First-principles data

Fe<sub>3</sub>Ni<sub>8</sub> [C2/m, #12] / HSE06 / density of states within about 0.4 eV of the Fermi level: 0.240 states/eV per atom / spin polarisation near the Fermi level: -13.43 % / largest spin moment on one atom: 3.410 μB
LaTa<sub>2</sub>Ru<sub>3</sub> [P4/mmm, #123], Ru<sub>Ta</sub>[0] defect, supercell of 24 atoms / PBEsol / density of states within about 0.4 eV of the Fermi level: 0.760 states/eV per atom
Ag<sub>2</sub>HgSnSe<sub>2</sub>Te<sub>2</sub> [Fmm2, #42] / HSE06 / density of states within about 0.4 eV of the Fermi level: 0.057 states/eV per atom
MgLaRh<sub>4</sub> [F-43m, #216], Rh<sub>La</sub>[0] defect, supercell of 24 atoms / HSEsol / density of states within about 0.4 eV of the Fermi level: 0.572 states/eV per atom
NiPdGe2 [Pmn21] / r²SCAN+rVV10 / density of states within about 0.4 eV of the Fermi level: 0.299 states/eV per atom
Ti2NbMo5 [I4/mmm], neutral Nb-on-Mo antisite (next to 8 Mo), 32-atom cell / r²SCAN+D3(BJ)-ATM / density of states within about 0.4 eV of the Fermi level: 1.002 states/eV per atom
YSc<sub>2</sub>GaN [P4/mmm, #123], B<sub>i</sub>[0] defect, supercell of 30 atoms / LDA / density of states within about 0.4 eV of the Fermi level: 0.456 states/eV per atom
iron(III) oxide [R-3c, #167], F<sub>O</sub> defect, 16.7% F-doped / PBEsol / density of states within about 0.4 eV of the Fermi level: 0.680 states/eV per atom / spin polarisation near the Fermi level: -50.38 % / largest spin moment on one atom: 3.408 μB
Sc4RuAg [P4/mmm] / OFR2 / density of states within about 0.4 eV of the Fermi level: 1.157 states/eV per atom
LaIrAl<sub>6</sub> [P4/mmm, #123], Ge<sub>Al</sub> defect (9-fold site), substituted fraction x = 1/24 / HSE06 / density of states within about 0.4 eV of the Fermi level: 0.265 states/eV per atom
Nb6CP2 [C2/m], Ta substituting for Nb (14-fold site), 1 in 18 / HISS / density of states within about 0.4 eV of the Fermi level: 0.332 states/eV per atom
Ni<sub>6</sub>ZnAl<sub>8</sub> [R-3, #148], Cu<sub>Al</sub> defect (11-fold site), substituted fraction x = 1/16 / LDA / density of states within about 0.4 eV of the Fermi level: 0.386 states/eV per atom
Sn<sub>2</sub>Ge<sub>5</sub>Si [P1, #1] / rev-vdW-DF2 / density of states within about 0.4 eV of the Fermi level: 0.082 states/eV per atom
Ni<sub>7</sub>Sn [Fm-3m, #225], Mn<sub>Ni</sub> defect (next to 12 Ni), substituted fraction x = 1/28 / LDA (VWN) / density of states within about 0.4 eV of the Fermi level: 1.498 states/eV per atom / spin polarisation near the Fermi level: -11.20 % / largest spin moment on one atom: 2.905 μB
Ta<sub>2</sub>V<sub>2</sub>Si<sub>4</sub>AsP<sub>3</sub> [I4mm, #107] / r²SCAN+SOC / density of states within about 0.4 eV of the Fermi level: 0.231 states/eV per atom
TiMo<sub>3</sub>N<sub>4</sub> [P6<sub>3</sub>/mmc, #194], S<sub>N</sub> defect (next to 6 Mo), substituted fraction x = 1/16 / r2SCAN / density of states within about 0.4 eV of the Fermi level: 0.496 states/eV per atom
Y<sub>2</sub>Pt<sub>4</sub>NiGa<sub>3</sub> [C222, #21], Al<sub>Ga</sub> defect (8-fold site), substituted fraction x = 1/9 / r2SCAN / density of states within about 0.4 eV of the Fermi level: 0.515 states/eV per atom
Y3AlC3 [Pmma], O substituting for C (next to 1 Al), 1 in 12 / PBEsol / density of states within about 0.4 eV of the Fermi level: 0.310 states/eV per atom
titanium ditelluride [P6<sub>3</sub>mc, #186], As<sub>Te</sub> defect (site 1 of 2), substituted fraction x = 1/16 / r²SCAN+D3(BJ)-ATM / density of states within about 0.4 eV of the Fermi level: 0.374 states/eV per atom
K2ZrTaO6 [Fm-3m], neutral Zr vacancy, 40-atom cell / r2SCAN / density of states within about 0.4 eV of the Fermi level: 0.761 states/eV per atom
AuCu<sub>3</sub> [Pmmm, #47], V<sub>Au</sub>[0] defect, supercell of 32 atoms / vdW-DF-C09 / density of states within about 0.4 eV of the Fermi level: 0.292 states/eV per atom
HfB12 [Fm-3m], Ga substituting for B, 8.33% Ga / r2SCAN / density of states within about 0.4 eV of the Fermi level: 0.115 states/eV per atom
Sc<sub>3</sub>NiAu<sub>2</sub> [P-3m1, #164], Pt<sub>Au</sub> defect (site 3 of 3), 25% Pt-doped / HSE06 / density of states within about 0.4 eV of the Fermi level: 0.531 states/eV per atom
Ti6CN [P-31c], neutral N-on-C antisite, 48-atom cell / r²SCAN+rVV10 (remark: doubtful: the average over energy may be far from the value at the Fermi level itself, and can even change the other way) / density of states within about 0.4 eV of the Fermi level: 0.809 states/eV per atom
Ta<sub>5</sub>Nb<sub>2</sub>MoC<sub>8</sub> [C2/m, #12], Bi<sub>Ta</sub> defect (site 1 of 4), substituted fraction x = 1/10 / MVS / density of states within about 0.4 eV of the Fermi level: 0.331 states/eV per atom
Ni<sub>5</sub>Si<sub>2</sub> [Cccm, #66], V<sub>Ni</sub>[0] defect (13-fold site), supercell of 28 atoms / PBEsol (remark: doubtful: it relaxed to a cell whose proportions differ from the given one's by over 8%) / density of states within about 0.4 eV of the Fermi level: 0.593 states/eV per atom
AuCu<sub>6</sub>In [P-6m2, #187], V<sub>Cu</sub>[0] defect (site 1 of 2), supercell of 24 atoms / PBEsol / density of states within about 0.4 eV of the Fermi level: 0.292 states/eV per atom
ScCo<sub>2</sub>C [P6<sub>2</sub>22, #180], V<sub>Co</sub>[0] defect, supercell of 36 atoms / GAM / density of states within about 0.4 eV of the Fermi level: 0.794 states/eV per atom
Nb2CN [P-6m2] / LAK / density of states within about 0.4 eV of the Fermi level: 0.377 states/eV per atom
Ni<sub>2</sub>AlGe<sub>3</sub> [C222<sub>1</sub>, #20] / r2SCAN / density of states within about 0.4 eV of the Fermi level: 0.253 states/eV per atom
IrCo<sub>6</sub> [P-6m2, #187], Mn<sub>Ir</sub> defect, 16.7% Mn-doped / PBEsol (remark: doubtful) / density of states within about 0.4 eV of the Fermi level: 1.087 states/eV per atom / spin polarisation near the Fermi level: -27.04 % / largest spin moment on one atom: 1.671 μB
Sr2PtNSb [P4/mmm], In substituting for Sb, 1 in 6 / PBEsol / density of states within about 0.4 eV of the Fermi level: 0.349 states/eV per atom